- AlBiO4 [I-4]: GW (G0W0 from PBE) theoretical smallest direct gap 3.890 eV
- Mg2SnGeO6 [R3], uniaxial strain ε = -1.6% along [1-100]: rigid-ion Morse (force field) cell volume per atom 10.6 Å³ per atom
- Ge2N2O [Cmc21]: DFT (PBEsol) (remark: doubtful: it includes the strain energy of another functional's geometry) formation energy per atom -0.59 eV per atom
- Li2CuAs [Fm-3m], keeping the Li2NaAs lattice: PW91 min. optical phonon freq. at Γ (imag. as negative) -58.32 cm⁻¹
- CdSiCS [P3m1]: DFT-LDA theoretical smallest direct gap 0.709 eV
- NbSi3C4 [P3m1]: DFT (PBEsol) formation energy per atom -0.02 eV per atom
- SrBaZr2O6 [Amm2]: DFT (PBE) CBM effective mass 0.54 mₑ
- diamond cubic Sn: DFT (PBE) density of states at the Fermi energy 0.081 states/eV per atom
- Ba2FeNbO6 [P4/mmm]: DFT (PBEsol) net magnetization 0.42 μB/atom
- YInAl2O6 [Cm]: MACE-MPA-0+D3(BJ) (machine-learned potential) bulk modulus B 137 GPa
- PdSe2 [Pa-3]: DFT (PBE) formation energy per atom -0.25 eV per atom
- NiTaC2 [Pnma]: DFT (PBE) cell parameter a 7.961 Å, lattice constant b 2.630 Å, unit cell dimension c 7.383 Å
- GeSi3 [C2/m], under 4 GPa pressure: DFT-LDA cell volume per atom 19.3 Å³ per atom
- AuAg3 [Cmmm], uniaxial strain ε = -1.5% along [001]: DFT (PBE) cell volume per atom 17.7 Å³ per atom
- As [P4/mmm]: DFT-LDA theoretical energy band gap 0.00 eV [observed: As (grey amorphous): band gap = 1.2 eV (300 K)]
- Sr2Hf2SiCl5 [Immm], +1% equibiaxial strain in (010): DFT (PBEsol) cell parameter a 3.934 Å, lattice constant b 7.487 Å, unit cell dimension c 16.18 Å, crystal density 5.140 g/cm³, nearest-neighbor distance averaged over all atoms 2.673 Å, shortest bond length from Si to its first coordination sphere 2.542 Å